Nb$_3$TaO$_{10}$ [P1, no. 1], neutral vacant oxygen site (site 9 of 10), supercell size: 28 atoms, reference: pure elements by GGA-PBEsol (remark: doubtful: it relaxed to a cell whose proportions differ from the given one's by over 8%) -> defect formation enthalpy ΔH$_f$ 5.5 eV
Nb$_2$ZrSnS$_8$ [P3m1, no. 156], neutral vacant niobium site (site 1 of 2), supercell size: 48 atoms, reference: pure elements by MACE-MPA-0 (machine-learned potential) (remark: doubtful: it includes the strain energy of another functional's geometry) -> defect formation enthalpy ΔH$_f$ 4.1 eV
In$_3$Ag$_8$Sr$_3$ [C2/m, no. 12], neutral vacant silver site (6-fold site), supercell size: 28 atoms, reference: pure elements by r2SCAN+D3(BJ)-ATM (remark: doubtful: it includes the strain energy of another functional's geometry) -> defect formation enthalpy ΔH$_f$ 0.5 eV
SnPt$_2$Sc [P6$_3$/mmc, no. 194], neutral oxygen at an interstitial site, supercell size: 32 atoms, reference: pure elements by optB86b-vdW (remark: doubtful: it includes the strain energy of another functional's geometry) -> defect formation enthalpy ΔH$_f$ -1.9 eV
Al$_3$Sc$_4$N$_7$ [C2/m, no. 12], neutral vacant aluminum site (site 2 of 2), supercell size: 42 atoms, reference: pure elements by r2SCAN+rVV10 (remark: doubtful: it includes the strain energy of another functional's geometry) -> defect formation enthalpy ΔH$_f$ 8.6 eV
TlGeVCl$_6$ [P312, no. 149], neutral lithium at an interstitial site, supercell size: 27 atoms, reference: pure elements by r²SCAN -> defect formation enthalpy ΔH$_f$ -2.7 eV
Mn6ZnGeN2 [P4/mmm], neutral Zn-on-Ge antisite, 40-atom cell, from the pure elements by GGA-PBEsol -> defect formation enthalpy ΔH$_f$ 0.4 eV
Al$_2$Ga$_2$In$_3$As$_7$ [P1, no. 1], neutral arsenic-on-gallium antisite (site 2 of 2), supercell size: 28 atoms, reference: pure elements by r²SCAN -> defect formation enthalpy ΔH$_f$ 2.2 eV
Sn$_2$Ti [Fddd, no. 70], neutral vacant tin site (4-fold site), Ti-rich case, periodic cell with 36 atoms by GGA-PBEsol -> defect formation enthalpy ΔH$_f$ 1.9 eV
Pt$_2$MoGe$_3$ [Pmc2$_1$, no. 26], neutral vacant germanium site (next to 2 Ge, 1 Mo and 5 Pt), supercell size: 24 atoms, reference: pure elements by r²SCAN -> defect formation enthalpy ΔH$_f$ 2.3 eV
Ru$_3$TaB [Pm$\bar{3}$m, no. 221], neutral ruthenium self-interstitial, supercell size: 40 atoms, reference: pure elements by SG4 (remark: doubtful: it includes the strain energy of another functional's geometry) -> defect formation enthalpy ΔH$_f$ 4.0 eV
La2Cl5At [Pm], neutral At vacancy, 32-atom cell, from the pure elements by r²SCAN -> defect formation enthalpy ΔH$_f$ 3.0 eV
AlGa$_5$As$_6$ [P31m, no. 157], neutral vacant gallium site (site 1 of 2), supercell size: 36 atoms, reference: pure elements by PET-MAD-S 1.6 (machine-learned potential) -> defect formation enthalpy ΔH$_f$ 3.7 eV
Cd$_4$KAs$_3$ [R$\bar{3}$m, no. 166], neutral vacant potassium site, supercell size: 32 atoms, reference: pure elements by OFR2 (remark: doubtful: it includes the strain energy of another functional's geometry) -> defect formation enthalpy ΔH$_f$ 2.3 eV
PbBAsO$_5$ [P3$_1$, no. 144], neutral vacant oxygen site (site 3 of 5), supercell size: 24 atoms, reference: pure elements by GGA-PBEsol -> defect formation enthalpy ΔH$_f$ 1.5 eV
GeSi11C2 [Cm], neutral Si vacancy (site 11 of 11), 28-atom cell, from the pure elements by GGA-PBEsol -> defect formation enthalpy ΔH$_f$ 2.4 eV
Ti10FeSb5 [C2], neutral Ti vacancy (15-fold site), 32-atom cell, from the pure elements by GGA-PBEsol -> defect formation enthalpy ΔH$_f$ 1.9 eV
Mn$_2$CrC [Cmcm, no. 63], neutral oxygen at an interstitial site, supercell size: 24 atoms, reference: pure elements by revTPSS (remark: doubtful: it includes the strain energy of another functional's geometry) -> defect formation enthalpy ΔH$_f$ 0.3 eV
In7GaSe6S2 [P1], neutral In vacancy (site 4 of 7), 32-atom cell, from the pure elements by r2SCAN+rVV10 -> defect formation enthalpy ΔH$_f$ 2.6 eV
Sc$_8$As$_3$Te$_3$Se [R$\bar{3}$m, no. 166], neutral vacant tellurium site, supercell size: 30 atoms, reference: pure elements by r2SCAN+SOC (remark: doubtful: it includes the strain energy of another functional's geometry) -> defect formation enthalpy ΔH$_f$ 3.6 eV
Zn$_2$MgS$_2$Te [P3m1, no. 156], neutral magnesium-on-zinc antisite (next to 1 S and 3 Te), supercell size: 54 atoms, reference: pure elements by PET-OMat-S (machine-learned potential) -> defect formation enthalpy ΔH$_f$ -0.6 eV
Y4Ir4Ga [C2/m], neutral Ga-on-Ir antisite (9-fold site), 27-atom cell, from the pure elements by BEEF-vdW (remark: doubtful: it includes the strain energy of another functional's geometry) -> defect formation enthalpy ΔH$_f$ 0.4 eV
W₂TiMoS₈ [Pmm2, #25], V_S⁰ (next to 1 Mo and 2 W), 24-atom supercell, referenced to the pure elements by rVV10 -> defect formation enthalpy ΔH$_f$ 3.4 eV
AlIn$_2$Sc$_3$ [P4/mmm, no. 123], neutral scandium-on-indium antisite, supercell size: 24 atoms, reference: pure elements by HSE (remark: doubtful: it includes the strain energy of another functional's geometry) -> defect formation enthalpy ΔH$_f$ 0.8 eV
SnAuMg$_4$ [R$\bar{3}$m, no. 166], neutral oxygen at an interstitial site, supercell size: 24 atoms, reference: pure elements by SevenNet-l3i5 (machine-learned potential) -> defect formation enthalpy ΔH$_f$ -3.0 eV
Zr12In3Ga [P4/mmm], neutral In vacancy (site 2 of 2), 32-atom cell, from the pure elements by PET-OMat-S (machine-learned potential) -> defect formation enthalpy ΔH$_f$ 3.3 eV
Bi$_4$Pd$_3$CaBa$_2$ [P$\bar{4}$m2, no. 115], neutral vacant palladium site (5-fold site), supercell size: 30 atoms, reference: pure elements by MACE-MPA-0 (machine-learned potential) -> defect formation enthalpy ΔH$_f$ 0.8 eV
Nb$_3$TaC$_2$N$_2$ [P$\bar{6}$m2, no. 187], neutral vacant tantalum site, supercell size: 32 atoms, reference: pure elements by GGA-PBEsol -> defect formation enthalpy ΔH$_f$ 4.6 eV
tetragonal PdO [P42/mmc], neutral O vacancy, 32-atom cell, O-rich by MACE-MPA-0 (machine-learned potential) -> defect formation enthalpy ΔH$_f$ 2.8 eV
PtSn$_2$TiSe$_8$ [P1, no. 1], neutral selenium self-interstitial, supercell size: 24 atoms, reference: pure elements by r2SCAN+rVV10 -> defect formation enthalpy ΔH$_f$ 1.3 eV
AlFe$_2$Ta [P4/mmm, no. 123], neutral vacant aluminum site, supercell size: 32 atoms, reference: pure elements by HSE (remark: doubtful: it includes the strain energy of another functional's geometry) -> defect formation enthalpy ΔH$_f$ 6.2 eV
MnCa$_3$N$_3$ [Cmcm, no. 63], neutral vacant manganese site, supercell size: 56 atoms, reference: pure elements by GGA-PBEsol -> defect formation enthalpy ΔH$_f$ 4.4 eV